bare amorphous InGaZnO4, O atom (bonded to H and O; donating an H bond to O) of intact adsorbed H2O2, coverage 0.86 per nm²; r2SCAN ΔSCF on r2SCAN+rVV10 geometries (remark: not checked against measurements; one small patch, and a learned potential made the glass; at best metastable, as a reacted form is lower); initial-state part of the O 1s shift (relative to O bonded to H and O in gaseous H2O2): 0.21 eV
amorphous In-Ga-Zn oxide (In:Ga:Zn = 1:1:2), In atom (with a share of the trapped electrons; neighbours O at 2.11, 2.21, 2.31 and 2.52 Å; nearest metal Ga at 2.56 Å; 3.98 Å from the defect) at interstitial H (charge -1; as a hydroxyl; nearest metals Ga at 2.5 Å, In at 2.7 Å, Ga at 2.8 Å, In at 3.0 Å and Zn at 3.1 Å); r²SCAN (remark: a learned potential made the glass; the structure isn't a minimum in HSE06; metals trap two of the electrons, and in HSE06 such forms are almost never as stable as charge +1; includes a lasting rearrangement of the glass); defect-induced increase in the s-electron population of the atom's sphere: 0.20
hydroxylated monoclinic HfO₂(1̄11) slab carrying 2.3 terminal OH groups, 2.3 bridging OH groups and 2.3 H₂O molecules per square nanometer, band of the bend of OH bonded to two Hf (the higher in wavenumber of 2 such; 3 modes per cell), simulation cell of 1.3 nm²; PBEsol (remark: not checked against measurements); IR intensity per cell with the field normal to the surface: 7.7 km/mol
gas-phase dissociative ionization e⁻ + PH2(OiPr) → PH2 + OiPr⁺ (rearranged) + 2 e⁻; B2GP-PLYP-D3(BJ)//ωB97X-D3(BJ) (remark: not checked against measurements); 0 K thermochemical threshold energy: 8.98 eV
initially clean a-Al₂O₃ after O → 2 Cl exchange at 0.9 O sites per nm², cell area 1.11 nm²; HSE06//r2SCAN+rVV10 (remark: a rebuilt layer, which a real surface needn't reach; one patch of a glass that a learned potential made); valence-band maximum (VBM) of the upper half-slab on the absolute vacuum scale: -8.57 eV; local LUMO energy in the slab's upper half (vacuum level as zero): -3.25 eV
amorphous InGaZnO_x (In/Ga/Zn molar ratio 1/3/2), O atom (bonded to 2 Ga and 1 Zn; 3.04 Å from the defect) at an O vacancy holding two H (charge 0; as two H on metals; the missing O was bonded to 2 Ga and 1 Zn; nearest metals Ga at 1.7 Å, Zn at 2.0 Å, Ga at 2.0 Å, Ga at 3.1 Å and In at 3.4 Å); r²SCAN (remark: not checked against measurements; a learned potential made the glass; with the core hole its sign may differ); initial-state ΔBE(O 1s) vs. the O mean in the defect-free film: 0.03 eV; initial-state ΔBE(O 1s) vs. the same atom without the defect: 0.12 eV
reaction HCOOH* + Cl* → HCOO* + HCl* on the Ru(0001) surface; optB88-vdW//rev-vdW-DF2 (remark: not checked against measurements); ΔE_rxn (species adsorbed separately): 0.86 eV
AlCl₂F on Al/Rh-terminated RhAl(110); RPBE//rev-vdW-DF2 (remark: the same calculation in rev-vdW-DF2 missed its lab check; some starts fell apart, so it may be short-lived); adsorption energy (negative values indicate binding): -1.15 eV; E_f (vs. Al(s), HCl(g), HF(g), H₂(g)): -4.26 eV
reaction Ni(Me-amd)* + H* → Ni* + HMe-amd* on Si-terminated NiSi2(111), HMe-amd: N,N'-dimethylacetamidine, Me-amd: N,N'-dimethylacetamidinate; rev-vdW-DF2 (remark: this method missed its lab check); activation barrier from reactants adsorbed at infinite separation: 1.63 eV
the gas-phase dissociative ionization e⁻ + BH3(NH3) → BH3 + NH3⁺ + 2 e⁻; PBE0-D3(BJ)//ωB97X-D3(BJ) (remark: not checked against measurements); 0 K thermochemical threshold energy: 11.30 eV
Zn₄SeS₃ in P4̄3m, Sb_Se, ordered alloy; DD-RSH-CAM; distance between Sb and its nearest neighbor S in the +5 charge state: 2.44 angstrom; antimony displacement from the lattice site in the +5 charge state: 1.93 angstrom; distance between Sb and its nearest neighbor Zn in the +1 charge state: 2.61 angstrom; antimony displacement from the lattice site in the +1 charge state: 0.05 angstrom; distance between Sb and its nearest neighbor Zn in the 0 charge state: 2.55 angstrom; antimony displacement from the lattice site in the 0 charge state: 0.03 angstrom
atomic F adsorbed on W(110), with half a layer of O in threefold hollows (2×1), θ = 0.88 nm⁻²; RPBE; length of the shortest adsorbate-to-surface F-W bond: 2.11 angstrom
6-cation-layer brookite TiO₂(100) slab in vacuum, reference cell for hkl: 9.2 × 5.4 × 5.1 Å, adsorbate loading per face: 4 H₂O per 28 Å²; PBEsol on r2SCAN+rVV10 geometries (remark: not checked against measurements; these methods wrongly put other TiO2 phases below rutile); E_rel (refs. bulk P42/mnm rutile and free H₂O, 0 K): -365.6 meV per cation; energy of the parent bulk crystal relative to bulk rutile (P42/mnm): -41.9 meV per cation
a-SiO₂ with an OH site density of 4.1 sites/nm², reaction O-H* + Hf(NEtMe)4 → O-Hf(NEtMe)3* + HNEtMe (Hf(NEtMe)4 = tetrakis(ethylmethylamido)hafnium) at a full inhibitor layer of butylphosphonic acid (bound by BuPO3H2 + OH* → PC4H10O3* + H2O; 3.4 per nm²), 1.45 nm² slab cell, gas phase at 10 Pa; transition-state theory on HSE06-D3(BJ)//r2SCAN+rVV10 (remark: not checked against measurements; from a constrained structure, not a true saddle; one patch of a glass that a learned potential made; the slab has a lower form; with estimated vibrations); log10 of the first-order rate constant for reaction of the adsorbed species, in s⁻¹, at 250 °C: -47.7
CaF2-type cobalt disilicide, Cu_Co–V_Co, at the lowest point of the migration energy curve; r²SCAN (remark: a rival form or path lies close; not checked against measurements); lowest principal elastic dipole moment (positive sign: defect expands the lattice): -2.0 eV; median of the three elastic dipole tensor eigenvalues (positive when the crystal tends to expand): -0.9 eV; largest principal value of the elastic dipole tensor (positive for lattice expansion): -0.5 eV
gaseous GaCl3(NCMe)⁺, doublet, cation of: (acetonitrile)trichlorogallium; ωB97X-D3(BJ); maximum Cl-Ga-N angle: 111 deg
the aqueous oxidation of the Si-C bond of Si(OH)3-CH2SiH3 (a cluster model of SiC or SiCO) by HO2⁻, 3 further explicit waters, etchant at 1 mol/L, multistep oxidation; ωB97M-V/C-PCM//B3LYP-D4 (remark: this method missed its lab check); Gibbs free energy of the reactant complex relative to the separated reactants at 25 °C: -15.8 kJ mol⁻¹; ΔG_TS1 relative to the sum of the isolated reactants (Si–O bond making, T = 25 °C): 23.2 kJ mol⁻¹; G_rel of the intermediate (adduct, 25 °C, separated reactants as reference): 14.4 kJ mol⁻¹; Gibbs energy ΔG of the post-reactive complex relative to the reactants at infinite separation (25 °C): -316.9 kJ mol⁻¹
GaN (wurtzite), Zn content 12.5% and Mo content 4.17% of cation sites, fully relaxed, one Ga₄₀Zn₆Mo₂N₄₈ SQS, lowest unconstrained polarization switching pathway found for 48 f.u.; r2SCAN+rVV10 (remark: not checked against measurements); transition-state energy for polarization switching, relative to the initial polar state: 101.4 meV per formula unit
D024 HfPt3 in P63/mmc, r2SCAN structure; r2SCAN with spin–orbit coupling + Boltzmann transport with a constant mean free path (remark: the same calculation in r2SCAN missed its lab check; a component's sign depends on the scattering that is assumed); 295 K ordinary Hall coeff. (low field, B along a, − for electrons, + for holes): -16.5 ×10⁻¹⁰ m³/C; low-field ordinary Hall coefficient R_H at 295 K for B ∥ c: 69.0 ×10⁻¹⁰ m³/C; ordinary ⟨R_H⟩ (295 K, B → 0, orientation average): 12.0 ×10⁻¹⁰ m³/C
wurtzite zinc oxide in P6₃mc, N_O–V_O, charge 0, spin 1/2, about Cs symmetry, nucleus: Zn with 1 N at 1.87 Å and 2 O at 1.96 Å, 3.39 Å from the atom with the most spin; HSE06 (remark: this charge is never the stable one; the isotropic part lacks core polarization); ⁶⁷Zn A-tensor principal value closest to zero: -13.3 MHz; ⁶⁷Zn principal hyperfine coupling constant (intermediate in magnitude): -22.6 MHz; ⁶⁷Zn principal hyperfine coupling constant (largest in magnitude): -25.4 MHz
zinc-blende SiGe in F4̄3m, Y_Si, ordered alloy, ground-state structure in each charge state; DD-r2SCAN (remark: not checked against measurements); relaxation volume (charge state +1, electron reservoir at the VBM): 14.1 Å^3; relaxation volume in charge state +1 with the Fermi level at the conduction band minimum: 11.4 Å^3; lower bound over defect orientations of the formation energy change per unit tensile biaxial strain in the (001) plane, charge +1, Fermi level at VBM: -168 meV/%; max. slope of formation energy vs. (001) biaxial tensile strain across orientational variants of the defect, q = +1, E_F = VBM: -64 meV/%; rate of change of the formation energy with uniaxial-stress tensile strain along [110], q = +1, Fermi energy at the valence band edge, lowest value over orientations: -110 meV/%; maximum strain derivative of the defect formation energy over orientations, uniaxial tension along [110], charge state +1, Fermi level at the VBM: -31 meV/%
a free-standing (011) film of 7 cation layers cut from polar orthorhombic (Pca21) ZrO2, polar axis c, bare; one-shot HSE06 on r2SCAN+rVV10 orbitals and geometries (remark: not checked against measurements; it may have no barrier to the lower form; only metastable; the k-mesh can miss a band edge); bulk-based EA of the positively polarized surface: 0.57 eV; electron affinity (EA) based on the bulk conduction band edge, on the face with negative polarisation charge: 2.19 eV
gaseous SnH(OMe), name: hydrido(methoxo)tin; ωB97M-V without VV10//ωB97X-D3(BJ) (remark: not checked against measurements); mean static electronic polarisability: 9.20 Å^3
reaction CHI₃(g) + e⁻ → CHI₂⁻(g) + I(g); r2SCAN-D4//ωB97X-D3(BJ) (remark: not checked against measurements); 0 K thermochemical threshold energy: -0.10 eV